DFT results

According to BEEF-vdW on rev-vdW-DF2 geometries, an ordered monolayer of the phosphonic acid C12H27O3P (R-PO(OH)2 → RPO3H* + ½ H2, R = dodecyl) on pristine (110) facet of W (2-molecule cell, 4.04 molecules/nm²) (remark: not checked against measurements) has a reaction energy per molecule relative to the uncoated surface and gas-phase molecules (negative = favorable) of -2.99 eV and a work function of the unfunctionalized surface of 5.07 eV. At the TASK level, N on O's site with added H near the interface of amorphous SiO2 on amorphous InGaZnO4 (model 2) (within non-crystalline InGaZnO4, 1.5 Å from interface no. 1) (remark: one site in one model; shallow levels aren't counted; the passivant doesn't stay bonded at the defect; a nearby site is lower; a lower state of another sort isn't counted; includes a wider rearrangement of the stack; its depth differs with its charge) shows a stable defect charge at EF − EV = 0, with EV that of a-InGaZnO4 of 4 e and a most stable charge state when EF lies at the CBM of a-InGaZnO4 of 0.00 e. According to ωB97M-V//ωB97X-D3(BJ), gaseous TiCp2Me⁻ (triplet, anion of: bis(cyclopentadienyl)(methyl)titanium) (remark: the singlet is spin-contaminated, so the true gap may differ much) has an electronic energy difference (singlet minus triplet) of 0.19 eV. According to r2SCAN+rVV10, the reaction [C2H5O]* + MoO2Cl2 → Cl* + [C2H5O]MoO2Cl at a full inhibitor layer of ethanol (bound by EtOH → C2H5O* + ½ H2; 5.4 per nm²) on bare Co(0001) (1.47 nm² cell) (remark: not checked against measurements; the separated products may be too high) has a ΔE_rxn (separated reactants → separated products) of -0.21 eV. At the CCSD(T)//ωB97X-D3(BJ) level, dissociative ionization of gaseous Rh(O)H2 into Rh(O)H + H⁺ + 2 e⁻ by electron impact (remark: not checked against measurements; some of this molecule's thresholds have a large triples correction) shows a thermodynamic energy threshold E_thr at 0 K of 16.11 eV. According to rev-vdW-DF2, surface-bound Mo(C6H6) on silicon-terminated tetragonal MoSi2(112) (remark: this method missed its lab check) has an E_f [reference phases: Mo(s), CH4(g), H2(g)] of 4.47 eV. At the r2SCAN meta-GGA level, C on Si's site next to interstitial K in alpha-quartz SiO2 (space group P3221) (charge +1, C1 symmetry, atom: the defect's C, with 4 O and 1 K as neighbours) (remark: may depend on the cell's size and k-points) shows an Einstein wavenumber ν̃_E in the stiffest direction with the remaining atoms held fixed of 1049 1/cm, a middle principal Einstein frequency of the atom with the rest of the lattice held fixed of 920 1/cm and a lowest principal Einstein frequency of the atom with the rest of the lattice held fixed of 813 1/cm. At the HSE06 on r2SCAN geometries level, an O atom (bonded to 2 Ga and 1 Zn; 3.53 Å from the defect) at an O vacancy holding two H (charge +2; as one H on metal and a hydroxyl; the missing O was bonded to 1 In and 2 Ga; nearest metals Ga at 1.9 Å, Ga at 2.1 Å, In at 2.3 Å, Zn at 2.9 Å and Zn at 3.1 Å) in amorphous InGaZnO4 (remark: such values missed their lab check; a learned potential made the glass; includes a lasting rearrangement of the glass) shows a nuclear quadrupole coupling constant C_Q of ¹⁷O of 4.54 MHz. At the r2SCAN+rVV10 level, the reaction Mo(PhEt)2 → Mo(PhEt)* + PhEt (Mo(PhEt)2 = bis(ethylbenzene)molybdenum) at a full inhibitor layer of acetic acid (bound by AcOH + NH2* → C2H3O2* + NH3; 4.3 per nm²), less one molecule per cell, on amorphous Si3N4 with surface densities of 4.3 NH2 and 4.3 NH per nm² (1.16 nm² supercell) (remark: not checked against measurements; from a constrained structure, not a true saddle; its edge-sharing tetrahedra may be unusually reactive; one patch of a glass that a learned potential made; the slab has a lower form; the true top may be higher) shows a ΔETS (vs. separated reactants) of 0.89 eV, a barrier height measured from the adsorbed state of 1.96 eV and a shift of the transition-state energy by the inhibitor, inhibited less uninhibited surface, each at its best site of 0.09 eV. At the rev-vdW-DF2//r2SCAN+rVV10 level, initially bare AlN(10-10), after adsorbing 4.3 H per nm² (0.93 nm² cell) shows an E_vac(modified) − E_vac(unmodified), each relative to the potential deep in the slab of 0.37 eV. According to RPBE//rev-vdW-DF2, the elementary step PtCl* + H* → HCl* + Pt* on PtSi(011) with Si termination (axis order b < a < c) (remark: only an estimate, as no saddle converged; the top lies below the separated reactants or products) has a barrier height from the separately adsorbed reactants of 1.68 eV. According to r2SCAN+rVV10, the polar o-phase of HfO2 (Pca2₁) (εxx = εyy = +2% referred to the polar phase's (011) plane, this phase's own lowest-energy orientation) has a Hf effective coordination number of 6.7, an average bond length lav of Hf of 2.141 Å, an O effective coordination number of 3.4 and an average bond length lav of O of 2.141 Å. According to r2SCAN meta-GGA, a Ga atom (bonded to 4 O; 3.27 Å from the defect) at interstitial H (charge -1; as H on metal; nearest metals Ga at 1.6 Å, Zn at 1.8 Å, Ga at 2.9 Å, Ga at 3.2 Å and Zn at 3.2 Å) in a-Ga-Zn-O (cation ratio Ga:Zn = 2:1) (remark: not checked against measurements; a learned potential made the glass; usually not the lowest form at this charge; includes a lasting rearrangement of the glass; without the cell's charged background, about 0.2 eV higher per unit of positive charge; with the core hole its sign may differ) has an initial-state Ga 1s core-level binding energy shift relative to the Ga average in the defect-free film of 0.36 eV and a change in the atom's initial-state Ga 1s binding energy on introducing the defect of 0.00 eV. At the r2SCAN+rVV10 level, wurtzite-type GaN with indium substituted on 16.7% of the cation sites ((0001) film, biaxial strain ε = +3%, one Ga40In8N48 quasirandom cell, no domain walls) shows an e33 (clamped-ion) of -0.74 C m⁻², an internal-strain contribution to the piezoelectric constant e33 of 2.03 C m⁻² and an unrelaxed-ion elastic constant C33 of 389 GPa. According to transition-state theory on r2SCAN+rVV10, an isolated Co adatom on Cu(111) with 25% In in the top layer (remark: not checked against measurements; a lower route may have been missed; the added element's arrangement is assumed; the prefactor is assumed, and may be tenfold off) has an exchange frequency per pathway with a surface atom at 25 °C of 0.00032 s⁻¹, an exchange frequency per pathway with a surface atom at 100 °C of 0.52 s⁻¹, an exchange frequency per pathway with a surface atom at 250 °C of 2400 s⁻¹ and an exchange frequency per pathway with a surface atom at 400 °C of 260000 s⁻¹. According to rev-vdW-DF2//r2SCAN+rVV10, the etch step (*Ge)2(*GeH)GeH + CF3(g) → (*Ge)2(*GeH)Ge• + CHF3(g) (CF3• taking H) on H-terminated Ge(100)-(2×1) (one H per dimer atom) (1.28 nm² surface cell) (remark: not checked against measurements) has a ΔE (separated reactants → separated products) of -1.61 eV, a final-state energy relative to the separated reactants (products still adsorbed) of -1.77 eV and an E_des of the gaseous product of 0.16 eV. According to DD-PBE0, N on O's site in amorphous In-Ga-Zn oxide (In:Ga:Zn = 2:1:1) (at an O site originally bonded to Zn at 1.99 Å, Zn at 2.02 Å, In at 2.15 Å, In at 2.17 Å) (remark: a learned potential made the glass; not checked against measurements, and a related check on crystals missed; one site in one model) has a (+/-) defect level below the bottom of the conduction band of 1.59 eV and a (+/-) defect level above the top of the valence band of 1.61 eV. At the DFT-LDA level, wurtzite GaN with Y on 8.33% of the cation sites ((0001) film at +1% biaxial strain, one quasi-random Ga44Y4N48 cell) (remark: not checked against measurements) shows a lattice parameter a of 3.238 Å and a c-axis lattice parameter of 5.138 Å. At the HISS level, near-interfacial V_O defect with one N atom added, a-Al2O3 on a-In3GaZn2O8 (within non-crystalline In3GaZn2O8, 6.7 Å from interface no. 2) (remark: one site in one model; a metastable level in HSE06; includes a wider rearrangement of the stack; the same calculation in HSE06 missed its lab check) shows a thermodynamic transition level ε(+3/+2) relative to the valence band maximum of amorphous In3GaZn2O8 of 1.88 eV. At the DFT (PBEsol) level, In,Nb co-doped antipolar orthorhombic Pbca ZrO2 with 3.12% In and 3.12% Nb on the cation sites (cell and ions relaxed to zero stress, single Zr30InNbO64 SQS cell) (remark: not checked against measurements) shows a pseudocubic short-axis length of 5.019 Å, a second-longest pseudocubic lattice parameter of 5.071 Å and a longest pseudocubic lattice parameter of 5.246 Å. According to ωB97X-D3(BJ), gaseous InMe(OMe)2 (name: dimethoxo(methyl)indium) has a Hirshfeld charge of the indium atom of 0.74 e, a methyl ligand Hirshfeld charge q(Me) of -0.10 e and a partial charge on each coordinated methoxy group in the Hirshfeld scheme of -0.32 e. According to harmonic transition-state theory on r2SCAN+rVV10//rev-vdW-DF2, the decomposition of surface-bound POF3 to surface-bound PF3 and oxygen adatom on Mo(110) (remark: the same calculation in rev-vdW-DF2 missed its lab check on barriers) has a log10(kf/s⁻¹) at 200 °C of 11.9, a log10(kf/s⁻¹) at 300 °C of 12.0, a log10(kf/s⁻¹) at 400 °C of 12.1, a log10(k_rev/s⁻¹) at 300 °C, per site at unit coverages of 0.7 and a log10 of the reaction probability per gas-surface collision at 300 °C of 0.0. At the DFT (PBEsol) level, O in the Σ = 5 (310) symmetric tilt boundary of fcc Ir, tilt axis [001] (areal solute density 1.07 atoms/nm²) (remark: the same calculation in r2SCAN missed its lab check) shows a strongest-binding-site segregation energy, relative to the most stable site in bulk Ir (negative if bound) of -1.58 eV. At the r2SCAN+rVV10//rev-vdW-DF2 level, the reaction 2 Rh(CH2CHCH2)3(g) + 9 AlH3(N(CH3)3)(g) → Rh2Al9(s) + 9 N(CH3)3(g) + 9 C2H4(g) + 21/2 H2(g) (remark: this method missed its lab check, putting depositions too far uphill) shows a ΔE_elec of reaction of -4.72 eV, a reaction free energy at 200 °C with each gas at 1 bar of -16.26 eV, a reaction free energy at 300 °C with each gas at 1 bar of -18.57 eV and a reaction free energy at 400 °C with each gas at 1 bar of -20.87 eV. According to r2SCAN+rVV10, polar orthorhombic (Pca21) HfO2 with Ti on 6.25% of the cation sites ((111) film at 0% biaxial strain, one quasi-random Hf30Ti2O64 cell, uniform polarization reversal with the polar and spacer layers swapping roles) has an average anion displacement relative to the cations of 0.567 Å and a path-averaged effective charge of an anion of -1.95 e. According to transition-state theory on r2SCAN+rVV10 (no better than guessing on published processes), the initial uptake of (1-ethyl-1,4-cyclohexadiene)(ethylbenzene)ruthenium with no inhibitor on bare Ru(0001) versus methylated amorphous SiO2 (a model of SiOCH), with 2.8 Si-CH3 and 1.4 OH per nm² (precursor at 10 Pa) (remark: this method missed its lab check on sticking probabilities; first steps on ideal surfaces, not a film's selectivity; one patch of a glass that a learned potential made; the limits are for a further step that takes 1 s or no time; the slab may have a lower form; this approach missed its lab check on selectivity; uptake on Ru(0001) may be too high; uptake on SiOCH may be too low) has a lower bound on the base-10 logarithm of the uptake rate on Ru(0001) relative to SiOCH at 150 °C of 11.9, a lower bound on the base-10 logarithm of the uptake rate on Ru(0001) relative to SiOCH at 250 °C of 10.9, a lower bound on the base-10 logarithm of the uptake rate on Ru(0001) relative to SiOCH at 350 °C of 10.1, an orders of magnitude by which uptake on Ru(0001) is faster than on SiOCH at 150 °C, upper limit of 14.0, an orders of magnitude by which uptake on Ru(0001) is faster than on SiOCH at 250 °C, upper limit of 15.0 and an orders of magnitude by which uptake on Ru(0001) is faster than on SiOCH at 350 °C, upper limit of 14.9. According to r2SCAN meta-GGA, β-Ga2O3 (C2/m) containing Ti_Ga defects at 9.5×10²⁰ cm⁻³ (2.5% of all Ga sites) (periodic array of neutral dopants, site beside 6 O, at the undoped r2SCAN lattice, site symmetry m) (remark: not checked against measurements) has a mean bond distance between the titanium atom and its first neighbours of 2.044 Å, a distance from Ti to its closest neighboring atom of 1.955 Å, a largest distance from Ti to a nearest neighbor of 2.134 Å, an off-centre displacement of titanium of 0.02 Å, a supercell magnetic moment per dopant atom of 0.93 Bohr magnetons and a ⟨dNN⟩ of the replaced atom in the pure host of 1.998 Å. According to PBEsol on rescaled r2SCAN geometries, a pair of substitutional Ga and In atoms on the Ag sublattice of metallic silver (space group Fm-3m) (108-atom host supercell) (remark: the same calculation in r2SCAN missed its lab check on indium's pairs in Cu and Ag) has a binding energy Eb in the most energetically favorable arrangement identified (positive values indicate attraction) of -0.019 eV. At the PBE0-D3(BJ)//ωB97X-D3(BJ) level, gaseous FeCp(OH) (name: (cyclopentadienyl)(hydroxo)iron) (remark: not checked against measurements) shows a vertical ionization potential of 8.00 eV, an electron affinity at the fixed neutral geometry of 0.37 eV, an adiabatic electron affinity (AEA) of 0.51 eV and a vertical detachment energy (VDE) of the anion of 0.66 eV. At the r2SCAN ΔSCF on r2SCAN+rVV10 geometries level, an O atom (bonded to C and Si, and to Ru of the surface) of intact adsorbed Si(OEt)4 on clean RuAl(110) (surface coverage 1.00 nm⁻²) (remark: not checked against measurements; at best metastable, as a reacted form is lower) shows a core-level O 1s binding-energy shift (relative to O bonded to C and Si in gaseous Si(OEt)4, after adding the adsorbate-free surface's work function) of -0.88 eV, an initial-state part of the O 1s shift (relative to O bonded to C and Si in gaseous Si(OEt)4, after adding the adsorbate-free surface's work function) of 1.68 eV and a final-state (screening) part of the O 1s shift (relative to O bonded to C and Si in gaseous Si(OEt)4, after adding the adsorbate-free surface's work function) of -2.56 eV. At the r2SCAN+rVV10//rev-vdW-DF2 level, the Al(C2H5)F2 adsorbate on the Al/Co-terminated CoAl(110) facet (remark: the same calculation in rev-vdW-DF2 missed its lab check; the slab's lower magnetic state isn't used) shows a ΔE_ads (negative for stable adsorption) of -1.95 eV and a formation energy relative to Al(s), CH4(g), HF(g) and H2(g) of -3.07 eV. According to PBE0-D3(BJ) on r2SCAN+rVV10 geometries, one H2 molecule in amorphous SiOₓ with x = 1.5 (modelled as Si44O66) (at one cell's bottleneck, in a ring of 8 Si and 6 O atoms, centred 2.05 Å from the nearest atom of the undisturbed glass, closest contact H to O 2.05 Å) (remark: not checked against measurements; the glass is a bond-switching model) has an energy barrier for permeation from the gas phase to the highest saddle point on the most favourable path through the glass of 0.43 eV and an activation energy for diffusion, from the most stable site to the top of the easiest path through the glass of 0.58 eV.